1. Pb2SnSSe2 in P-3m1, biaxially strained by +2% in the (10-10) plane: vdW-DF2 energy relative to the unstrained cell 6.037 meV/atom, mean in-plane stress, positive in tension 1.495 GPa
2. GaAl2N3 in P4/nmm, biaxially strained by +1.2% in the (110) plane: PET-OMat-S+D3(BJ) (machine-learned potential) energy relative to the unstrained cell 3.092 meV/atom, mean in-plane stress, positive in tension 4.617 GPa